{"compound": "one V atom on free-standing pristine monolayer 1H-MoS2", "method": "rev-vdW-DF2 on r²SCAN+rVV10 geometries", "remark": "the same calculation in r2SCAN+rVV10 missed its lab check", "binding energy at the global-minimum site with respect to the free atom, positive if bound [eV]": 2.66, "ΔE_TS for atom permeation, referenced to the gas-phase atom [eV]": -0.52}
{"compound": "neutral I atom interacting with a neutral Ir atom in vacuum", "system": "lowest potential curve found, separated-atom asymptote set to zero", "method": "scalar-relativistic LDA", "remark": "not checked against measurements; lacks spin-orbit coupling, which matters here", "interaction energy at a separation of 1.2 Å [eV]": 131.1, "interaction energy at a separation of 1.3 Å [eV]": 82.98, "interaction energy at a separation of 1.4 Å [eV]": 51.45, "interaction energy at a separation of 1.5 Å [eV]": 31.07, "interaction energy at a separation of 1.6 Å [eV]": 17.86, "interaction energy at a separation of 1.8 Å [eV]": 3.795}
{"compound": "bare Cu(111)", "system": "reaction [C6H8]H* + RuO4 → [C6H8]ORuO2(OH)* at a full inhibitor layer of 1-hexyne (bound by BuCCH → C6H9* + ½ H2; 6.1 per nm²), 1.48 nm² cell, gas at 10 Pa", "method": "transition-state theory on optB88-vdW//r²SCAN+rVV10", "remark": "not checked against measurements; an unconfirmed saddle; each molecule is taken to wait as the bound ion; the adsorbed precursor is ionized, so this holds only at about one per cell; with estimated vibrations", "base-10 logarithm of the unimolecular rate constant from the adsorbed state in s⁻¹ at 250 °C": 0.2}
{"compound": "amorphous In-Ga-Zn-O (In:Ga:Zn = 2:1:2)", "system": "Zn atom (bonded to 4 O; 3.13 Å from the defect) at interstitial H (charge -1; as H on metal; nearest metals In at 1.9 Å, In at 2.0 Å, Zn at 3.1 Å, Zn at 3.2 Å and In at 3.3 Å)", "method": "LAK on r²SCAN geometries", "remark": "such values missed their lab check; a learned potential made the glass; the structure isn't a minimum in HSE06; usually not the lowest form at this charge", "zinc-67 quadrupolar coupling C_Q [MHz]": -20.9}